First-principles data

TiCu$_6$GeSe$_8$ (I$\bar{4}$m2), neutral Cu$_{\mathrm{Se}}$ (next to 3 Cu and 1 Ge), 32-atom supercell, referenced to the pure elements
functional: DFT (r2SCAN)
remark: doubtful: it includes the strain energy of another functional's geometry
energy of formation: 2.27 eV

Au8CuSn2 (Immm), neutral C interstitial, 33-atom cell, from the pure elements
functional: MS-B86bl
remark: doubtful: it includes the strain energy of another functional's geometry
energy of formation: 3.40 eV

WMo$_7$ (P4/mmm), neutral Vac$_{\mathrm{Mo}}$ (site 1 of 4), W-rich environment, 32 atoms per supercell
functional: DFT (r2SCAN)
remark: doubtful
energy of formation: 3.06 eV

PdGaO$_2$ (P6$_3$/mmc), neutral Vac$_{\mathrm{Ga}}$, 32-atom supercell, referenced to the pure elements
functional: DFT (r2SCAN)
energy of formation: 7.10 eV

LaPtCu$_4$ (F$\bar{4}$3m), neutral Vac$_{\mathrm{Cu}}$, 24-atom supercell, referenced to the pure elements
functional: OFR2
remark: doubtful: it includes the strain energy of another functional's geometry
energy of formation: 0.62 eV

W$_3$Mo$_2$S$_5$Se$_5$ (Cm), neutral S$_{\mathrm{Se}}$ (site 2 of 5), 30-atom supercell, referenced to the pure elements
functional: DFT (LDA)
remark: doubtful: it includes the strain energy of another functional's geometry
energy of formation: -0.47 eV

Sc$_6$MnAs$_2$ (P$\bar{6}$2m), neutral O$_{\mathrm{i}}$, 27-atom supercell, referenced to the pure elements
functional: hybrid DFT (HSE06)
remark: doubtful: it includes the strain energy of another functional's geometry
energy of formation: -5.11 eV

Sr2Au4AgSn3 (P-4m2), neutral Au vacancy (site 1 of 3), 30-atom cell, from the pure elements
functional: DFT (r2SCAN)
energy of formation: 0.77 eV

AuAg14Bi (Amm2), neutral Ag vacancy (site 3 of 7), 32-atom cell, from the pure elements
functional: DFT-PBEsol
energy of formation: 0.77 eV

Sc2InN3 (Pmmm), neutral N vacancy (site 1 of 4), 24-atom cell, from the pure elements
functional: hybrid DFT (HSE06)
remark: doubtful: it includes the strain energy of another functional's geometry
energy of formation: 3.11 eV

Ti$_5$Ni$_5$Ge$_6$ (Pm), neutral Ge$_{\mathrm{Ni}}$ (site 2 of 4), 32-atom supercell, referenced to the pure elements
functional: DFT-PBEsol
energy of formation: 0.30 eV

Hf$_2$Zr$_3$N$_5$ (I4/mmm), neutral Vac$_{\mathrm{Zr}}$ (site 1 of 2), 50-atom supercell, referenced to the pure elements
functional: DFT-PBEsol
energy of formation: 2.96 eV

MgZnO$_2$ (Pmc2$_1$), neutral Mg$_{\mathrm{i}}$, 32-atom supercell, referenced to the pure elements
functional: DFT-PBEsol
energy of formation: 1.49 eV

RuCuAl$_4$ (P4/mmm), neutral Al$_{\mathrm{Cu}}$, +0.75% biaxial (001) strain, 24-atom supercell, elemental reference states
functional: DFT (LDA)
remark: doubtful: it includes the strain energy of another functional's geometry
energy of formation: 0.69 eV

KTaO3 (C2/m), neutral O vacancy (site 2 of 3), 30-atom cell, from the pure elements
functional: DFT (r2SCAN)
energy of formation: 6.82 eV

Ta$_3$Nb$_2$C$_2$N$_3$ (P3m1), neutral C$_{\mathrm{N}}$ (next to 6 Nb), 40-atom supercell, referenced to the pure elements
functional: DFT (r2SCAN)
energy of formation: 2.18 eV

RbO$_4$Br (Pnma), neutral H$_{\mathrm{i}}$, 48-atom supercell, referenced to the pure elements
functional: DFT (r2SCAN)
energy of formation: -0.48 eV

Ti$_2$FeRh$_5$B$_2$ (P4/mbm), neutral B$_{\mathrm{Fe}}$, 40-atom supercell, referenced to the pure elements
functional: PET-OMat-S (machine-learned potential)
energy of formation: -0.32 eV

MgSnZn$_2$O$_4$ (Cm), neutral Vac$_{\mathrm{Zn}}$ (site 1 of 2), 32-atom supercell, referenced to the pure elements
functional: r²SCAN+D3(BJ)
energy of formation: 1.63 eV

CrGe$_2$F$_6$ (P$\bar{1}$), neutral Vac$_{\mathrm{Cr}}$, 36-atom supercell, referenced to the pure elements
functional: hybrid DFT (HSE06)
remark: doubtful: it includes the strain energy of another functional's geometry
energy of formation: 1.84 eV

BaPd6Si4 (P-6m2), neutral Si vacancy (8-fold site), 33-atom cell, from the pure elements
functional: hybrid DFT (HSE06)
remark: doubtful: it includes the strain energy of another functional's geometry
energy of formation: 0.89 eV

In$_{12}$SnBi$_3$ (P4/mmm), neutral In$_{\mathrm{Bi}}$ (site 2 of 2), 32-atom supercell, referenced to the pure elements
functional: mBEEF
remark: doubtful: it includes the strain energy of another functional's geometry
energy of formation: -0.21 eV

V$_2$O$_5$ (Cc), neutral H$_{\mathrm{i}}$, V-rich environment, 28 atoms per supercell
functional: DFT-PBEsol
energy of formation: -0.72 eV

La3Cu8Zn (P3m1), neutral La vacancy (next to 12 Cu, 1 La and 3 Zn), 36-atom cell, from the pure elements
functional: DFT-PBEsol
remark: doubtful: a reported test of magnetic order or of stability may not show what is said of it
energy of formation: 1.65 eV